DD-PBE0 on HSE06 geometries predicts that arsenic substituting for zinc in zincite (ZnO) (charge +2, spin 1/2, about C3v symmetry, nucleus: Zn with 4 O at 1.93 to 2.09 Å, 3.33 Å from the atom with the most spin, mean of 6 alike) (remark: this charge is never the stable one) has a zinc-67 nuclear quadrupole coupling constant (NQCC) of 23.8 MHz and a N↑ − N↓ in the atom's Voronoi cell of 0.008 electrons.